DFT results

compound, space group, case, method, remark, result
Br₄IK₅, C2/m, -, r2SCAN, doubtful, hole mass (harmonic mean over directions) 1.717 m_e
SrNb2O6, P-31m, "-2.4% biaxial strain in the (0001) plane, other dimensions held", HSE06, doubtful, hole mass (harmonic mean over directions) 1.242 m_e
BaPb₂Te₃, P3̄m1, -0.5% isotropic strain within the (0001) plane, PBEsol, -, "hole mass (harmonic mean over directions) 0.250 m_e; median energy of the optical transitions 2.795 eV; energy relative to the unstrained cell 0.311 meV/atom; mean in-plane stress, positive in tension -0.251 GPa"
Cd2Zn5S5Se2, R3m, -, SG4, -, hole mass (harmonic mean over directions) 0.308 m_e
Ba5Bi2OTe, P4/mmm, -, r2SCAN, -, hole mass (harmonic mean over directions) 0.232 m_e; shear modulus (Hill average) 19.38 GPa; Young's modulus (Hill average) 48.60 GPa; elastic constant C11 64.83 GPa; elastic constant C12 19.83 GPa
CaCl₆Si, Fm3̄m, -, HSEsol+SOC, doubtful, hole mass (harmonic mean over directions) 1.678 m_e
CaCl₂HgO₂Pb, Cm, -, AM05, doubtful, hole mass (harmonic mean over directions) 1.691 m_e
NaAgI6, P-1, -, HSE06, doubtful, hole mass (harmonic mean over directions) 0.944 m_e